Calculated properties

When a vacant N site close to the coherent, pseudomorphic Al0.5Ga0.5N/GaN(0001) interface (6.0 Å from interface 1 into the Al0.5Ga0.5N facing the Ga-polar (0001) face of GaN, bonded to 2 Al plus 2 Ga) is calculated with HISS (remark: one site in one model; the same calculation in HSE06 missed its lab check), the +3/+1 CTL relative to the GaN VBM is 1.14 eV and the +1/0 CTL relative to the GaN VBM is 3.88 eV.
When an adlayer of CH3C on Rh(100) (1.16 nm² cell) is calculated with rev-vdW-DF2 (remark: the surface itself rearranges; a forced packing, past saturation), the average formation energy per adsorbate at a coverage of 13.8 nm⁻², relative to gas-phase CH4 and H2 is 2.86 eV.
We ran r2SCAN on an In atom (neighbours O at 2.07, 2.09, 2.14 and 2.24 Å; H at 1.80 Å; nearest metal Zn at 2.92 Å; 1.8 Å from the defect) at interstitial H (charge -1; as H on metal; nearest metals In at 1.8 Å, In at 1.9 Å, Zn at 2.8 Å, Ga at 2.9 Å and Zn at 3.2 Å) in amorphous In-Ga-Zn oxide (In:Ga:Zn = 5:1:3) (remark: not checked against measurements; a learned potential made the glass; usually not the lowest form at this charge; without the cell's charged background, about 0.2 eV higher per unit of positive charge; with the core hole its sign may differ) and found that its initial-state In 1s core-level binding energy shift relative to the In average in the defect-free film is 0.04 eV and its initial-state In 1s core-level binding energy shift relative to the same atom in the defect-free structure is -0.01 eV.
When cleavage of the HfCl4–AsH3 bond in gas-phase HfCl4(AsH3) is calculated with CCSD(T)//ωB97X-D3(BJ) (remark: not checked against measurements), the bond dissociation energy (BDE) at 0 K is 0.27 eV.
When the reaction Na-O + HF → Na-F + H-O of one molecule with one Na-O bond in amorphous Na2Si2O5 (at one 2.24 Å bond picked as typical, with the attacked Na bonded to 5 O, and the leaving O to 1 Si and 4 Na at angles of 96°, 99°, 101° and 170° to the bond) is calculated with PBE0-D3(BJ) on r2SCAN+rVV10 geometries (remark: a learned potential made the glass), the calculated Γ-point band gap of the cell before the molecule is introduced is 6.00 eV.
We ran PBEsol + harmonic transition-state theory on rescaled r2SCAN geometries and vibrations on I migration by the interstitial mechanism in Ni3Si (Pm-3m) (at rest I takes a site of Si and pushes that atom out, under 1 bar of I2, as if the solution stayed dilute and no compound formed) (remark: not checked against measurements; the lowest interstitial has a host atom off its site, which may take a high barrier to reach; the whole cell distorts with the interstitial, so it may depend much on the cell's size; the small cell strains the interstitial, raising its energy; the small cell strains the saddle, raising its energy; one saddle of the network is mostly a move of host atoms, with an assumed prefactor; a lower path may have been missed; reaching this path from the most stable site may cost more) and found that its log10 P (permeability in atoms/m/s, T = 100 °C) is -108.9, its log10 P (permeability in atoms/m/s, T = 400 °C) is -52.7 and its log10 P (permeability in atoms/m/s, T = 800 °C) is -26.6.
When Ti on Si's site next to interstitial C in 4H-SiC (P63mc) (4H polytype, charge -1, spin 1/2, on the quasi-cubic site of Si, about Cs symmetry, nucleus: Si with 4 C at 1.71 to 1.87 Å, 1.71 Å from the atom with the most spin) is calculated with PBEsol on HSE06 geometries (remark: the isotropic part lacks core polarization), the isotropic hyperfine constant a(²⁹Si) is 16.6 MHz and the anisotropic HF interaction constant b for ²⁹Si (defined by A∥ = a + 2b) is 0.48 MHz.
When a free-standing (001) film of 6 cation layers cut from monoclinic (P21/c) Hf0.5Zr0.5O2 (Hf and Zr in alternate planes, 2×1 cell, bare, doped with 2 Nd for Hf and 1 O vacancy per 53 Å² cell, dopants in the middle layers) is calculated with r2SCAN+rVV10 (remark: not checked against measurements), the mean Δ bond vector, doped vs undoped, cation layer 1 from the face with the higher undoped vacuum level is 0.22 Å, the mean Δ bond vector, doped vs undoped, cation layer 2 from the face with the higher undoped vacuum level is 0.54 Å, the mean Δ bond vector, doped vs undoped, cation layer 3 from the face with the higher undoped vacuum level is 0.60 Å, the mean Δ bond vector, doped vs undoped, cation layer 4 from the face with the higher undoped vacuum level is 0.20 Å, the mean Δ bond vector, doped vs undoped, cation layer 5 from the face with the higher undoped vacuum level is 0.08 Å and the mean Δ bond vector, doped vs undoped, cation layer 6 from the face with the higher undoped vacuum level is 0.04 Å.